At the HSE level, ordered HgI0.5Cl0.5 in I4mm, tetragonal shows a calculated smallest valence-to-conduction band separation at the same k-point of 3.38 eV.
At the r2SCAN+rVV10, averaged at 300 K level, Tl2CaHfS4 in C2/c shows a mean hole effective mass mh* of 0.34 m_e.
According to r2SCAN+rVV10, F3 P1 S1 in P-3m1, trigonal has a V/N of 20.7 Å³ per atom.
According to PBEsol, Reuss's bound at 300 K, B2 YbAu has a Reuss-averaged bulk modulus at 300 K (PBEsol) of 71.4 GPa.
At the r²SCAN level, YbNiN in P42/mmc shows a V/N of 13.9 Å³ per atom.
According to r²SCAN, Si1 Y1 Zn1 in P63/mmc, hexagonal has a V/N of 19.5 Å³ per atom.
At the r2SCAN+rVV10 level, B1 H4 Li1 in F-43m, cubic shows a density ρ of 0.74 g/cm³, an energy relative to the most stable decomposition products of 63 meV atom⁻¹ and an energy of cohesion of 3.19 eV per atom. Experiment gives B1 H4 Li1 (Pnma) a density of 0.67 g/cm³.
At the r²SCAN level, Ti2Nb3S2 in I4/mmm shows a net magnetic moment μ of 0.00 μ_B/atom.
At the GGA-PBEsol level, B6 Y1 in Pm-3m, cubic shows a net magnetic moment μ of 0.00 μ_B/atom.
At the r²SCAN level, Si2 Tc3 in I4/mmm, tetragonal shows a formation energy of -0.43 eV per atom.
According to r²SCAN, Mo4 P3 Se1 in P-6m2, hexagonal has a formation energy of -0.53 eV per atom.
According to r2SCAN+rVV10, Br6 In1 Sc1 in R3, rhombohedral has a frequency of the highest optical mode at q = 0 neglecting LO–TO splitting of 264 cm-1, a Raman shift of the strongest line from 120 to 400 cm⁻¹ of 165 cm-1, a Raman efficiency of the most intense line between 120 and 400 cm⁻¹ of 638.6 10⁻⁹ per cm and steradian, a combined scattering efficiency of all Raman peaks from 120 to 400 cm⁻¹ (longitudinal optical phonons omitted) of 853.3 10⁻⁹ per cm and steradian and a peak area of the strongest Raman mode in the 120–400 cm⁻¹ region normalized to the area of the entire spectrum of 54 %.
At the r²SCAN level, B2 Lu1 O6 Y1 in R-3, rhombohedral shows a r2SCAN-calculated ε_inf of 3.22.
According to r2SCAN+rVV10, Cl6 Eu2 Sn1 in Immm, orthorhombic has a ¹¹⁹Sn QS of 0.02 mm/s.
At the r2SCAN+rVV10 level, ZnCl2 in Pna21 shows a mean refractive index change per unit pressure of 40.53 10⁻³ per GPa, a max. stress optical coefficient (SOC) of 14.7 per TPa, a highest AO figure of merit for longitudinal acoustic waves of 33.66 10⁻¹⁵ s³/kg and a max. Brillouin FOM (n⁷p²/ρv) of 383.3 10⁻⁹ m² s/kg.
According to r²SCAN, Li1 Rh4 Y1 in R-3m, rhombohedral has a calculated Eg of 0.00 eV.
At the linear response in r2SCAN level, In1 Tl2 in I4/mmm, tetragonal shows an electron-phonon coupling strength of 1.34.
According to r²SCAN, Ac4 Al1 Mg1 Si6 in P63/mmc, hexagonal has a formation energy of -0.58 eV per atom.
At the r²SCAN level, Sn1 Sr2 Te3 in Immm, orthorhombic shows a V/N of 36.2 Å³ per atom.
According to r2SCAN with independent particles and r2SCAN's gap, Na5As2H in P4mm has a high-frequency dielectric constant ε∞ in the independent-particle approximation of 6.48 and a variation of the optical absorption onset with polarisation of 0.89 eV.
At the r²SCAN level, P1 Pt1 Y1 in P-6m2, hexagonal shows a bandwidth of hyperbolic dispersion of 0.00 eV, a chroma of 7, a L* of 70, a colour coordinate a* of 4, a colour coordinate b* of 6 and a lowest plasma energy Ep over electric-field directions of 4.15 eV.
According to HSE, F2 I1 K1 O2 in Pca21, orthorhombic has a calculated smallest valence-to-conduction band separation at the same k-point of 4.96 eV.
According to r²SCAN, Zr2ReTc3 in Cmcm has a net magnetic moment μ of 0.00 μ_B/atom.
At the GGA-PBEsol level, Ga1 N4 Sb1 Zn2 in I-4, tetragonal shows a net magnetic moment μ of 0.00 μ_B/atom.